Calculated properties

Crystal & Symmetry & System & Functional & Remark & Result \\
\hline
CaH2Se2 & P-3m1, #164 & - & rVV10 & - & modulus of rigidity (Hill average) 7.81 GPa; VRH-averaged elastic modulus E 20.53 GPa; C11 34.74 GPa; C12 21.61 GPa; C13 9.79 GPa \\
KCN & Cc & at 1 GPa & GGA-PBEsol & doubtful & b-axis length 4.444 Å; c-axis lattice parameter 8.325 Å \\
In4SbSe3 & I4/mmm & - & LDA (VWN) & - & density of electronic states g(E) within roughly 0.2 eV on either side of the Fermi level 0.376 states/eV per atom \\
Ta3Pb3C4Ge2 & Pmm2 & - & GGA-PBEsol & - & ΔEf 0.97 eV atom⁻¹ \\
Sn5GeN8 & R-3m, #166 & - & PET-OMat-S (machine-learned potential) & - & mean atomic volume 13.1 Å³/atom \\
Be4CdTe5 & I-4m2 & - & GGA-PBEsol & - & lowest zone-center optical phonon frequency (negative if imaginary) 38.64 cm^-1; strong-absorption onset (α = 10 μm⁻¹) 2.715 eV; spectral reflectance at 589 nm 28.22 %; refractive index n (λ = 589 nm) 3.266; 589 nm extinction coefficient 0.015; refractive index n (λ = 193 nm) 1.214 \\
TiMnCo6 & P4/mmm, #123 & - & r²SCAN & doubtful & density of electronic states g(E) within roughly 0.2 eV on either side of the Fermi level 0.582 states/eV per atom; spin polarization near the Fermi level -63.68 %; maximum local spin moment 3.598 μ_B \\
Ba2Ag4Sn3Bi & P-4m2 & - & GAM & - & ΔEf -0.16 eV atom⁻¹ \\
C2Cl4N3P & Cmcm, #63 & external pressure of 0.5 GPa & MS0 & - & directionally averaged hole effective mass (harmonic mean) 1.860 m₀ \\
Li2TaBiO6 & R3 & +1.5% shear strain between [0001] and [11-20] & r²SCAN & - & mean NN distance 1.972 Å; minimum first-shell distance around Ta 1.943 Å; distance from tantalum to the furthest atom in its first coordination sphere 2.045 Å \\
MoAu5 & P-62m, #189 & - & PBEsol+DMFT & - & largest persistent d-electron local moment in the paramagnet 1.137 μ_B; largest instantaneous d-shell magnetic moment 2.191 μ_B; quasiparticle mass enhancement 1/Z 1.986 \\
Pb2ZrSnO6 & Pmm2, #25 & - & HSE & - & mean atomic volume 14.1 Å³/atom \\
In4TeS3 & C2/m, #12 & ordered Cm structure with 50% unlike-atom pairs & r²SCAN & - & ΔEf -0.60 eV atom⁻¹ \\
Nb2AuAl3 & R-3m, #166 & at the lattice parameters of Nb2NiAl3 & MACE-MPA-0 (machine-learned potential) & - & modulus of rigidity (Hill average) 116.7 GPa; VRH-averaged elastic modulus E 302.7 GPa; C11 389.5 GPa; C12 136.9 GPa; C13 190.6 GPa; C33 446.9 GPa \\
POF & P21 & +3.6% uniaxial strain along [001] & rVV10 & - & me* 1.68 m₀ \\
Ag3InP2O8 & C2/m & +1.5% biaxial strain in the (001) plane & AK13 & - & me* 0.48 m₀ \\